Calculated properties

crystal & symmetry & system & theory & remark & result \\
\hline
zinc-blende InP & F-43m, cubic & I substituting for P, q = +2, without phonon-carrier scattering & HSE06 (partly with r2SCAN force constants) + T-matrix and Boltzmann transport & the same calculation in r2SCAN missed its lab check on dopants that give free carriers; the defect's scattering is probably a little low & defect density threshold for 10% suppression of κ_ph at room temperature 7.6e+17 per cm³; defect density threshold for 50% suppression of κ_ph at room temperature 1.6e+19 per cm³ \\
amorphous SiO2 with 4.1 OH per nm² & - & reaction [C6H4N3]* + Hf(NMe2)4 → NMe2* + [C6H4N3]Hf(NMe2)3 (Hf(NMe2)4 = tetrakis(dimethylamido)hafnium) at a full inhibitor layer of benzotriazole (bound by benzotriazole + OH* → C6H4N3* + H2O; 2.1 per nm²), less one molecule per cell,, 1.45 nm² cell & HSE06-D3(BJ)//r2SCAN+rVV10 & not checked against measurements; an unconfirmed saddle; one patch of a glass that a learned potential made; the reference layer relaxed to a lower form; the slab has a lower form & TS energy relative to separated reactants -0.63 eV; transition-state energy relative to the adsorbed state 0.22 eV \\
SiBr2CH3 adsorbate on W(110) & - & - & rev-vdW-DF2 & some starts fell apart, so it may be short-lived & shortest Si–W bond length between adsorbate and surface 2.45 Å; shortest Br–W bond length between adsorbate and surface 2.73 Å; C-H bond length of the adsorbed species 1.10 Å; C-Si bond length of the adsorbed species 1.88 Å; Si-Br bond length of the adsorbed species 2.44 Å \\
hydroxylated m-ZrO2(-111), bridging OH coverage 4.5 nm⁻² & - & reaction [C4H10O3P]H* + Hf(NMe2)4 → [C4H10O3P]Hf(NMe2)3* + HNMe2 (Hf(NMe2)4 = tetrakis(dimethylamido)hafnium) at a full inhibitor layer of butylphosphonic acid (bound by BuPO3H2 + OH* → PC4H10O3* + H2O; 4.5 per nm²), less one molecule per cell,, 10 Pa gas pressure, 1.33 nm² cell & transition-state theory on ωB97M-V//r2SCAN+rVV10 & not checked against measurements; from a constrained structure, not a true saddle; the reference layer relaxed to a lower form; the top may be a constrained point on the way into the layer; with estimated vibrations & Arrhenius parameter E_a for the rate constant from the adsorbed state at 250 °C 0.02 eV; base-10 logarithm of the unimolecular rate constant from the adsorbed state in s⁻¹ at 250 °C 6.8; log10 of the reaction probability at 250 °C -4.5 \\
(001)-oriented SrTiO3/BaTiO3 perovskite superlattice & - & 2 and 2 cation planes in turn, stress-free, space group Cm, pseudocubic axes a ≤ b, single domain at 0 K and fixed strain & DFT-PBEsol & the same calculation in r2SCAN+rVV10 missed its lab check; seems to include a switch that may be irreversible; the cell is polar, so this may be a frozen ferroelectric's response; its symmetry isn't settled; omits the quantum motion that keeps real SrTiO3 non-polar & k value normal to the layers between fields of ±1 MV/cm 284; polarization induced by 1 MV/cm (normal to the layers, in the stiffer sense) 5.76 μC/cm²; energy density stored at 1 MV/cm (normal to the layers, in the stiffer sense) 2.66 J/cm³; polarization induced by 1 MV/cm (normal to the layers, in the softer sense) 44.33 μC/cm²; energy density stored at 1 MV/cm (normal to the layers, in the softer sense) 5.03 J/cm³ \\
amorphous In-Ga-Zn oxide (In:Ga:Zn = 4:2:3) & - & 32 In atoms, defect-free, quenched sample 2 & DFT-r2SCAN & not checked against measurements; a learned potential made the glass & atom-to-atom spread (1σ) of the initial-state In 1s shift 0.27 eV; most negative deviation of the initial-state indium 1s binding energy from its mean -0.55 eV; ΔBE_max(In 1s) (initial-state approximation, referenced to the site average) 0.64 eV \\
NH2 adsorbed on Si(111), with one H on each top Si atom & - & coverage 0.87 per nm², intact & r2SCAN+rVV10 & at best metastable, as a reacted form is lower in r2SCAN+rVV10; a bond of the surface opens & shortest bond from adsorbate N to surface Si 1.72 Å; maximum change in N–H bond length upon adsorption -0.021 Å \\
gas-phase dissociation SnMe2F⁻ → SnMeF + CH3⁻ & - & - & ωB97M-V//ωB97X-D3(BJ) & not checked against measurements & E_diss at 0 K 3.38 eV \\